First-principles data

We ran r2SCAN+rVV10 on the Mn_{i} defect in 3R-molybdenum(IV) sulfide and found that its distance from the Mn atom to its nearest neighbour, S (charge +2) is 2.41 Å, its distance from the Mn atom to its nearest neighbour, S (charge +1) is 2.37 Å and its distance from the Mn atom to its nearest neighbour, S (charge -1) is 2.19 Å.